Simulation summary

formula	case	functional	remark	result
the reaction SiBr3Cl* → SiBr2Cl* + Br* on Si-terminated TaSi2(10-12)	-	harmonic transition-state theory on rev-vdW-DF2	this method missed its lab check on barriers	lg(k_fwd/s⁻¹) at 200 °C 9.3; lg(k_fwd/s⁻¹) at 300 °C 9.9; lg(k_fwd/s⁻¹) at 400 °C 10.3; log10 of the reverse reaction rate per site in s⁻¹ at unit coverages and 300 °C -2.3; log10 of the reactive sticking probability at 300 °C -3.1
an isolated pair of neutral Ne and Sc atoms	lowest electronic state found, head-on collision, by centre-of-mass energy	scalar-relativistic CCSD(T)	not checked against measurements	r_min at 1000 eV 0.3946 Å; r_min at 3000 eV 0.241 Å